| crystal | system | method | remark | result |
|---|---|---|---|---|
| Ni(111) with adsorbed COOH | - | rev-vdW-DF2 | - | q_ads (Bader) -0.32 e; work function shift on adsorption at 1 adsorbate per 0.85 nm² 0.08 eV; largest harmonic frequency of the adsorbed species 3544 cm⁻¹ |
| decomposition of surface-bound RuO2 to surface-bound RuO and O on Ru(0001) already carrying 3.9 O adatoms per nm² | simulation cell of 1.02 nm² in the surface plane | r2SCAN+rVV10//rev-vdW-DF2 | the same calculation in rev-vdW-DF2 missed its lab check on clean surfaces' barriers; the layer rearranges into a higher form than its reference, and a lower one may exist | activation barrier relative to the adsorbed reactant 0.53 eV; reverse activation barrier from the separately adsorbed products 0.32 eV |
| first transition state in the aqueous cleavage of the Si-Cl bond of Si(SiH3)3-Cl (a cluster model of silicon after a halogen's etch) by NH3 | 3 further explicit waters, etchant at 1 mol/L, associative path; at this point: Si-N forms | ωB97M-V/SMD//B3LYP-D4 | - | Si–Cl(leaving group) Wiberg bond index 0.76; IAO net charge q(Si) of the central atom 0.21 e; leaving Cl atom charge (IAO) -0.40 e; Wiberg bond index of the forming Si–N bond 0.06 |
| the gas-phase reaction SiH(OMe)3 → SiH(OMe)2 + OMe | - | PBE0-D3(BJ) | not checked against measurements | reaction enthalpy for bond cleavage at 298 K 475.9 kJ/mol; reaction entropy at 298 K and 1 bar 177 J/(mol K) |
| α-AlF3 (11-20) surface | reaction Al* + 3 F* + 3 HCl(g) → Al vacancy + AlCl3(g) + 3 HF(g) at a top Al atom (originally bonded to 5 F), lateral cell area of 1.39 nm² | rev-vdW-DF2//r2SCAN+rVV10 | r2SCAN+rVV10 missed its lab check on which materials etch | net reaction energy per atom removed 4.24 eV |
| a vacancy of Se beside a vacancy of Se across the layer in free-standing monolayer SnSe (puckered) | - | HSE | the same atoms are lower as another defect; an unsure charge correction; such values missed their lab check | (2-/-) level relative to the valence band maximum 1.35 eV; (2-/-) level's depth below the conduction band minimum 0.25 eV; defect level ε(-1/-2) with respect to the vacuum level -3.42 eV |
| amorphous In-Ga-Zn oxide (In:Ga:Zn = 4:1:1) | O atom (bonded to 3 In and 1 Zn; 3.47 Å from the defect) at an O vacancy holding two H (charge +2; as one H on metal and a hydroxyl; the missing O was bonded to 3 In and 1 Ga; nearest metals In at 2.2 Å, In at 2.2 Å, In at 2.3 Å, Ga at 2.4 Å and In at 3.1 Å) | LAK on r2SCAN geometries | such values missed their lab check; a learned potential made the glass | ¹⁷O QCC (C_Q) 2.79 MHz |
| sublimation 1/2 Al2(C9H10NO)2(Me)4(s) → AlC11H16NO(g) (C9H10NO has SMILES [O-]C1CCCc2cccnc21) | molecular crystal, space group C2, 1 formula unit per primitive cell, an ordered model of a disordered crystal | r2SCAN-D4//rev-vdW-DF2 | the same calculation in rev-vdW-DF2 missed its lab check on differences between like compounds | static sublimation energy without vibrational contributions 156.0 kJ/mol; heat of sublimation at 298 K (approximated as static energy − 2RT) 151.1 kJ/mol |